Computed values

Calculations on YPd8Zn2 (space group C2/m, monoclinic) with r²SCAN yield an electrons per atom (filled shells, Y 4d) of 1.9, a band centre from the Fermi level (filled shells, Y 4d) of -3.12 eV, an electrons per atom (filled shells, Pd 4d) of 9.4, a band centre from the Fermi level (filled shells, Pd 4d) of -2.71 eV, an electrons per atom (filled shells, Zn 3d) of 10 and a band centre from the Fermi level (filled shells, Zn 3d) of -7.18 eV.
With r²SCAN, we obtain for FeNi2InN (space group P4/mmm) an electrons per atom (filled shells, In 5p) of 2.4, a band centre from the Fermi level (filled shells, In 5p) of -4.01 eV, an electrons per atom (filled shells, N 2p) of 4.3 and a band centre from the Fermi level (filled shells, N 2p) of -6.55 eV.
Calculations on C14H16N2O6 (space group P2_1/c, monoclinic) with r2SCAN+rVV10 yield an electrons per atom (filled shells, N 2p) of 3.7 and a band centre from the valence band top (filled shells, N 2p) of -4.98 eV.
With r²SCAN, we obtain for TiFeCoZn (space group Pmmm, orthorhombic) an electrons per atom (filled shells, Ti 3d) of 3.1, a band centre from the Fermi level (filled shells, Ti 3d) of -2.08 eV, an electrons per atom (filled shells, Fe 3d) of 6.8, a band centre from the Fermi level (filled shells, Fe 3d) of -2.51 eV, an electrons per atom (filled shells, Co 3d) of 7.9 and a band centre from the Fermi level (filled shells, Co 3d) of -2.22 eV.
Calculations on Sc3Ru4Al (space group Pmmm, orthorhombic) with r²SCAN yield an electrons per atom (filled shells, Sc 3d) of 1.8, a band centre from the Fermi level (filled shells, Sc 3d) of -1.93 eV, an electrons per atom (filled shells, Ru 4d) of 7.6, a band centre from the Fermi level (filled shells, Ru 4d) of -1.78 eV, an electrons per atom (filled shells, Al 3p) of 2.1 and a band centre from the Fermi level (filled shells, Al 3p) of -3.02 eV.
With r2SCAN+rVV10, we obtain for C6H12CaN4O9S2 (space group P-1, triclinic) an electrons per atom (filled shells, H 1s) of 0.5, a band centre from the valence band top (filled shells, H 1s) of -6.60 eV, an electrons per atom (filled shells, S 3p) of 1.5 and a band centre from the valence band top (filled shells, S 3p) of -6.89 eV.
With r²SCAN, we obtain for Sc4Sb2N (space group I4/mmm, tetragonal) an electrons per atom (filled shells, N 2p) of 4.2 and a band centre from the Fermi level (filled shells, N 2p) of -4.64 eV.
Calculations on La6ON5 (space group C2/m, monoclinic) with r²SCAN yield an electrons per atom (filled shells, N 2p) of 4.0 and a band centre from the Fermi level (filled shells, N 2p) of -2.37 eV.
With r2SCAN+rVV10, we obtain for K3Tl2PaSe6 (space group C2/m, monoclinic) an electrons per atom (filled shells, Pa 5f) of 1.6, a band centre from the Fermi level (filled shells, Pa 5f) of -1.48 eV, an electrons per atom (filled shells, Se 4p) of 4.6 and a band centre from the Fermi level (filled shells, Se 4p) of -1.99 eV.
With r²SCAN, we obtain for Y2Zn2Te (space group R-3m, rhombohedral) an electrons per atom (filled shells, Y 4d) of 2.3, a band centre from the Fermi level (filled shells, Y 4d) of -2.24 eV, an electrons per atom (filled shells, Zn 3d) of 9.9, a band centre from the Fermi level (filled shells, Zn 3d) of -7.21 eV, an electrons per atom (filled shells, Te 5s) of 1.7 and a band centre from the Fermi level (filled shells, Te 5s) of -12.19 eV.
With r2SCAN+rVV10, we obtain for C8H18N2NiS2 (space group Pc, monoclinic) an electrons per atom (filled shells, C 2p) of 2.9, a band centre from the valence band top (filled shells, C 2p) of -6.62 eV, an electrons per atom (filled shells, S 3p) of 4.5 and a band centre from the valence band top (filled shells, S 3p) of -2.53 eV.
With r²SCAN, we obtain for FeCu3Zn4 (space group P4/mmm, tetragonal) an electrons per atom (filled shells, Fe 3d) of 6.9, a band centre from the Fermi level (filled shells, Fe 3d) of -2.73 eV, an electrons per atom (filled shells, Cu 3d) of 9.8, a band centre from the Fermi level (filled shells, Cu 3d) of -3.41 eV, an electrons per atom (filled shells, Zn 3d) of 10 and a band centre from the Fermi level (filled shells, Zn 3d) of -7.76 eV.